Calculated properties

According to PBEsol0, Ca2ScTaO6 [P4/mmm, tetragonal] (at the lattice parameters of Sr2ScTaO6) has a theoretical E_g of 3.94 eV.
According to rVV10, TiV3Te8 [R-3m, rhombohedral] (120° spin configuration) has a theoretical E_g of 0.00 eV.
At the HSE06 level, Hf2ZrSiC4 [P3m1, trigonal] (P3m1 chemical order, 20% hetero-pairs) shows a theoretical E_g of 1.77 eV.
According to SCAN+rVV10, Mg2Sc2Pt3 [R-3m] (+3% biaxial strain in the (0001) plane, other dimensions held) has a theoretical E_g of 0.00 eV.
At the HSE12 level, CsRbK4Br6 [C2/m, monoclinic] shows a theoretical E_g of 5.80 eV.
According to HSE06+D3, BF2 [P2_1/c, monoclinic] (at p = 2 GPa) has a theoretical E_g of 6.79 eV.
At the HSE06 level, InSn3 [I-42d, tetragonal] shows a theoretical E_g of 0.00 eV.
At the HSE03 level, GaAlBP3 [Cm, monoclinic] shows a theoretical E_g of 1.39 eV.
According to HSE06, LiHf2N3 [P-3m1, trigonal] has a theoretical E_g of 2.94 eV.
At the MS2 level, Mg3CrO6 [R3] (on the lattice of Mg3MoO6) shows a theoretical E_g of 1.02 eV.
At the HSE06 level, La5Cd2Sn [I4/mcm, tetragonal] (-1.2% equibiaxial strain in (001)) shows a theoretical E_g of 0.00 eV.
According to HSEsol, ScBN2 [P3m1, trigonal] has a theoretical E_g of 3.06 eV.
According to PBEsol, BaYCuTe2Se [Cmc2_1, orthorhombic] has a theoretical E_g of 0.48 eV.
According to HSE06, silver tetrathioarsenate (Ag3AsS4) [Pmn2_1, orthorhombic] (+2.25% shear deformation between [100] and [010]) has a theoretical E_g of 1.72 eV.
According to HSE06, ordered Cs0.5K2.5Sb [P3m1, trigonal] has a theoretical E_g of 0.80 eV.
According to PBEsol, Li4SnS4 [I-42m] has a theoretical E_g of 2.68 eV. As measured, Li4SnS4 (orthorhombic, Pnma) has a band gap of 3.54 eV.
At the rev-vdW-DF2 level, Fe8S4TeSe3 [I4mm] shows a theoretical E_g of 0.00 eV.
According to GFN1-xTB (tight binding), Ti3Se5 [C2/c, monoclinic] (under uniaxial strain of +3.6% in the [010] direction, other dimensions fixed) has a theoretical E_g of 0.00 eV.
According to PBEsol, IrCo3Ag [R3m, rhombohedral] has a theoretical E_g of 0.00 eV.
At the MN12-SX level, Zr3NbAl2C2 [P3m1, trigonal] shows a theoretical E_g of 0.00 eV.
According to WC, Cd2Hg4S3Se3 [Cm] has a theoretical E_g of 0.00 eV.
According to HSE06, Ag4Au4Al [Cm] has a theoretical E_g of 0.00 eV.
At the r2SCAN level, In4AlAsSb4 [R3m, rhombohedral] ((0001) in-plane biaxial strain of -1.5%, no out-of-plane cell relaxation) shows a theoretical E_g of 0.00 eV.
According to HSE06, Co3Pd5 [P4/mmm, tetragonal] ((001) in-plane biaxial strain of +3%, no out-of-plane cell relaxation) has a theoretical E_g of 0.00 eV.
According to HSE06, VPt3 [Pmmn, orthorhombic] has a theoretical E_g of 0.00 eV.
According to PBEsol, BaOsFeO6 [P312, trigonal] (remark: doubtful) has a theoretical E_g of 0.00 eV.
According to PBEsol, PtPd2Tl [P4/mmm, tetragonal] (+1.6% equibiaxial strain in (001)) has a theoretical E_g of 0.00 eV.
According to MVS, Ta5NbMo6 [Immm, orthorhombic] has a theoretical E_g of 0.00 eV.
According to optB88-vdW, RbAgF6 [R-3m] has a theoretical E_g of 1.00 eV.
According to PBEsol, PbMg2S3 [P3m1, trigonal] has a theoretical E_g of 1.42 eV.
According to HSEsol, BeHg4Te5 [I-4, tetragonal] (+0.8% equibiaxial strain in (001)) has a theoretical E_g of 0.51 eV.
According to optB88-vdW, W2Ru5Ir [Amm2, orthorhombic] has a theoretical E_g of 0.00 eV.